Computed values

r2SCAN+rVV10 predicts that K2LaAcTe4 (P2/m) has an electron density of states mass of 0.97 m_e, an effective density of conduction states at 300 K of 2.4e+19 per cm³, a distance to the next conduction band of 0.02 eV, a hole mass of 0.89 m_e, a hole density of states mass of 1.5 m_e and an effective density of valence states at 300 K of 4.4e+19 per cm³. r2SCAN+U gives Fr2WF7 (C2/c) an electron density of states mass of 20 m_e, an effective density of conduction states at 300 K of 2.2e+21 per cm³, a distance to the next conduction band of its spin of 0.00 eV, a distance to the conduction bottom of the other spin of 0.54 eV, a hole density of states mass of 18 m_e and an effective density of valence states at 300 K of 2e+21 per cm³. r2SCAN+U gives KVO2Cl (P2_1/m) an electron density of states mass of 4.2 m_e, an effective density of conduction states at 300 K of 2.2e+20 per cm³, a distance to the next conduction band of its spin of 0.04 eV, a distance to the conduction bottom of the other spin of 0.69 eV, a hole mass of 5.4 m_e and a hole density of states mass of 10 m_e. r2SCAN predicts that AlF3 (Cmcm) has an electron density of states mass of 0.59 m_e, an effective density of conduction states at 300 K of 1.1e+19 per cm³, a distance to the next conduction band of 2.83 eV, a hole mass of 5.0 m_e, a hole density of states mass of 5.7 m_e and an effective density of valence states at 300 K of 3.4e+20 per cm³. r2SCAN+rVV10 gives Ba3In2Se6 (C2/c) an electron density of states mass of 0.26 m_e, an effective density of conduction states at 300 K of 3.4e+18 per cm³, a distance to the next conduction band of 0.13 eV, a hole mass of 1.9 m_e, a hole density of states mass of 2.3 m_e and an effective density of valence states at 300 K of 8.8e+19 per cm³. r2SCAN+rVV10 predicts that CeS2Cl2 (C2/m) has an electron density of states mass of 30 m_e, an effective density of conduction states at 300 K of 4.1e+21 per cm³, a distance to the next conduction band of 0.06 eV, a hole mass of 3.3 m_e, a hole mass within layers of 6.8 m_e and a hole density of states mass of 12 m_e. r2SCAN+rVV10 gives BaAg2Te2Se6 (P-1) an electron density of states mass of 0.95 m_e, an effective density of conduction states at 300 K of 2.3e+19 per cm³, a distance to the next conduction band of 0.51 eV, a hole mass of 0.46 m_e, a hole density of states mass of 1.3 m_e and an effective density of valence states at 300 K of 3.7e+19 per cm³. r2SCAN+rVV10 gives Fr2NaTlI6 (Fm-3m) an electron density of states mass of 0.17 m_e, an effective density of conduction states at 300 K of 1.7e+18 per cm³, a distance to the next conduction band of 4.13 eV, a hole mass of 1.4 m_e, a hole density of states mass of 5.4 m_e and an effective density of valence states at 300 K of 3.2e+20 per cm³. r2SCAN+rVV10 predicts that NaIn2AlCl6 (P-3m1) has an electron density of states mass of 1.9 m_e, an effective density of conduction states at 300 K of 6.8e+19 per cm³, a distance to the next conduction band of 0.42 eV, a hole mass of 1.5 m_e, a hole density of states mass of 7.9 m_e and an effective density of valence states at 300 K of 5.6e+20 per cm³. r2SCAN+rVV10 gives C10H11N3O (Cc) an electron density of states mass of 7.8 m_e, an effective density of conduction states at 300 K of 5.5e+20 per cm³, a distance to the next conduction band of 0.00 eV, a hole mass of 3.8 m_e, a hole density of states mass of 4.5 m_e and an effective density of valence states at 300 K of 2.4e+20 per cm³. r2SCAN+U gives Ca2TiMoO6 (P2_1/c) an electron density of states mass of 2.4 m_e, an effective density of conduction states at 300 K of 9.3e+19 per cm³, a distance to the next conduction band of its spin of 0.20 eV, a hole mass of 5.7 m_e, a hole density of states mass of 7.0 m_e and an effective density of valence states at 300 K of 4.7e+20 per cm³. r2SCAN+rVV10 gives C11H14BCoF4 (Cc) an electron density of states mass of 2.2 m_e, an effective density of conduction states at 300 K of 8.4e+19 per cm³, a distance to the next conduction band of 0.18 eV, a hole mass of 16 m_e, a hole density of states mass of 10 m_e and an effective density of valence states at 300 K of 8.4e+20 per cm³.